Calculated properties

compound; space group; system; functional; electron work function [eV]
CaBe2Ge2-type Pd₂SrSb₂ (100) surface; -; -; r2SCAN+rVV10; 4.12
Sc₃Ge₇ (131) surface; Cmmm; -; r2SCAN+rVV10; 4.06
Ir₂Si (210) surface; Pnma; -; r2SCAN; 5.07
Ni₃Mg₂P (10-14) surface; R-3m; spin polarisation off; r2SCAN+rVV10; 4.23
Ta₅Si₃N (0001) surface; P6₃/mcm; -; PBEsol; 3.80
Hf₅O₂ (112) surface; C2/c; -; r2SCAN; 3.80
TaZr₂C₂ (131) surface; C2/c; -; r2SCAN; 3.69
Ir₃WTi₄ (314) surface; I4/mmm; -; r2SCAN; 3.94
Bi₂GaBa (103) surface; I4/mmm; -; r2SCAN+rVV10; 3.89
Pd₂Y₃ (0001) surface; R-3; -; r2SCAN; 3.16
Bi₅Sn₂In₅ (010) surface; C2/m; -; RPBE; 3.68
Mo₃Ta₂ (110) surface; I4/mmm; -; r2SCAN+rVV10; 4.71
rock-salt LaSb; Fm-3m; (100) surface; r2SCAN+rVV10; 3.91
Ru₂Sc (10-11) surface; P6₃/mmc; -; r2SCAN+rVV10; 3.75
Ga₂Zn₂Tb (102) surface; I4/mmm; -; r2SCAN; 4.16
Ga₄Zn₄La₃ (107) surface; Immm; -; r2SCAN; 3.66